Simulation summary

At the DFT-PBEsol level, SrCaNI [P-3m1] shows a mean electron mass of 0.67 electron masses. At the DFT (r2SCAN) level, tetragonal scheelite BiVO4 [I41/a] (-2% uniaxial strain along [001]) shows a mean electron mass of 1.14 electron masses. According to DFT (r2SCAN), CaCdPH [P63mc] (+2% biaxial strain in the (0001) plane, other dimensions held) has a mean electron mass of 0.48 electron masses. According to hybrid DFT (HSE06), CdZrN2 [I41/amd] (on the lattice of MgZrN2) has a mean electron mass of 0.49 electron masses. At the rev-vdW-DF2 level, MgLa2Te4 [R-3m] shows a mean electron mass of 0.57 electron masses. According to hybrid DFT (HSE06), MgBe3Ge4P8 [C2] (-2.25% biaxial strain in the (001) plane) has a mean electron mass of 0.34 electron masses. At the DFT-PBEsol level, AgCdAlTe3 [Cm] (+1.6% biaxial strain in the (001) plane) shows a mean electron mass of 0.08 electron masses. According to rVV10, Sb4SSeTe4 [Cm] (remark: doubtful: the gap is so narrow that the bands may be inverted) has a mean electron mass of 0.20 electron masses.